PdNiCuIn₂ (P3m1)
functional: PBEsol
bulk modulus: 119 GPa

Ti2WCu (P4/mmm)
functional: rev-vdW-DF2
density of states within about 0.4 eV of the Fermi level: 0.995 states/eV per atom

SrInN, slab model of the (100) surface, about 10 Å thick (on the ordered crystal's own axes), with Tl for the outermost In
functional: PBEsol
theoretical band gap: 0.00 eV

MoPt₃Pd₃(0001) (P6₃/m), 9.0 Å film
functional: PBEsol
surface energy: 1.99 J/m2

BaIrZnIn (R3m), neutral Ba interstitial, 32-atom cell
functional: PBEsol
density of states within about 0.4 eV of the Fermi level: 0.595 states/eV per atom

TiHfCN(110) (P4/mmm), 6.6 Å film
functional: PBEsol
work function: 3.16 eV

La₃Pt₃InGaSn (Pm)
functional: LDA (VWN)
theoretical band gap: 0.00 eV

ordered Sn₀.₂₅Ge₀.₇₅Se₂ (C2), P at the Se position (site 4 of 4), 1 in 24
functional: CAM-B3LYP
remark: doubtful
theoretical widest gap near the Fermi level: 4.197 eV

AgCdInSe₃(010) (Cm), 4.3 Å film
functional: r2SCAN
electron affinity: 3.88 eV

GeO₂ (Cc)
functional: HSE06
theoretical band gap: 5.51 eV
experiment: GeO2 (rutile, P42/mnm): band gap 4.6 eV

Sc₄In₄Te₇Se (R3m)
functional: MACE-MPA-0 (machine-learned potential)
bulk modulus: 28 GPa

Mg₂GaSbN₄ (Pmc2₁)
functional: GLLB-SC
electron effective mass: 0.22 m_e

TaNb₁₀(001) (C2/m), 14.1 Å film
functional: PBEsol
density of states within about 0.2 eV of the Fermi level: 1.167 states/eV per atom

Ta₂MoN₃(010) (Pmc2₁), 8.9 Å film
functional: r2SCAN
surface energy: 3.01 J/m2

CaNi₂Cu₄(101) (I4/mmm), 11.3 Å film
functional: r2SCAN
work function: 4.54 eV

Ti₄IrCo(110) (P4/mmm), 8.5 Å film
functional: PBEsol
work function: 4.12 eV

MgHg₂ZnTe₄(11-20) (R3m), 4.5 Å film
functional: PET-MAD-S 1.6 (machine-learned potential)
surface energy: 0.22 J/m2

Mn₂Ni₉Sb (P4/mmm), neutral vacant Ni site (site 3 of 4), 48-atom cell, from the pure elements
functional: GAM
remark: doubtful: it includes the strain energy of another functional's geometry
formation energy: 2.39 eV

MgInCl₃ (Pm-3m), neutral Mg on the In site, 40-atom cell, from the pure elements
functional: PBEsol
remark: doubtful: the cell's symmetry or starting geometry may have kept it from a lower structure
formation energy: 0.70 eV

BaPt₂As₂(100) (I4/mmm), 8.9 Å film
functional: r2SCAN
remark: doubtful
density of states within about 0.2 eV of the Fermi level: 0.282 states/eV per atom

Cs₄Li₄Se₃S (Cm)
functional: HSE06
density: 2.991 g/cm³
mean distance to the nearest neighbour: 2.707 Å
lattice constant a: 10.69 Å
lattice constant b: 10.74 Å
lattice constant c: 8.454 Å
β of the conventional cell: 108.6 °

CrMnIrSi (F-43m), As substituting for Si, 1 in 8
functional: r2SCAN+rVV10
density of states within about 0.4 eV of the Fermi level: 0.464 states/eV per atom
spin polarisation near the Fermi level: 33.42 %
net spin moment of the cell: 64.72 μB
largest spin moment on one atom: 3.976 μB

ScNiGa2 (Cmcm)
functional: HSE06
remark: doubtful: it includes the strain energy of another functional's geometry
formation energy: -0.72 eV/atom

PdAu₂(11-20) (R-3m), 7.1 Å film
functional: r2SCAN
surface energy: 1.32 J/m2

HfSeTe (Pm)
functional: SevenNet-l3i5 (machine-learned potential)
remark: doubtful: it includes the strain energy of another functional's geometry
formation energy: -1.08 eV/atom

YCoF₅ (C2/c), S at the F position (2-fold site), 1 in 20
functional: r2SCAN
substitution energy: 4.84 eV

VPd₂NiGe₂ (P-4m2)
functional: MACE-MPA-0 (machine-learned potential)
remark: doubtful: the cell is unstable against strain in DFT
elastic constant C44: 14.87 GPa
Poisson's ratio (Hill average): 0.409
longitudinal speed of sound in a polycrystal: 4.354 km/s
transverse speed of sound in a polycrystal: 1.710 km/s
elastic Debye temperature: 236.5 K

SrCu₂O₂ (I4₁/amd), Ca at the Sr position, 1 in 6
functional: r2SCAN
lattice constant a: 5.425 Å
lattice constant c: 9.739 Å
mean distance from the doped site to its 6 nearest neighbours: 2.503 Å
change in volume per atom: -1.802 %

MnFe₂Ni₃(100) (P4/nmm), 7.0 Å film
functional: HSE06
theoretical band gap: 0.00 eV

RbMnAs (P4/nmm), neutral Mn on the As site, 24-atom cell
functional: LDA
remark: doubtful: this method may have relaxed the cell to another structure than the given one
density of states within about 0.4 eV of the Fermi level: 0.658 states/eV per atom
spin polarisation near the Fermi level: 1.43 %
net spin moment of the cell: 3.142 μB
largest spin moment on one atom: 3.651 μB

Hf₄GaSnN₂(11-20) (P-6m2), 6.4 Å film
functional: HSE06
remark: doubtful: it includes the strain energy of another functional's geometry
surface energy: 1.75 J/m2

LuInI₆ (C2), 2D form, 1 layer
functional: HSE06+D3
mean distance to the nearest neighbour: 2.939 Å
height between the outermost atoms: 3.432 Å
lattice constant a: 7.434 Å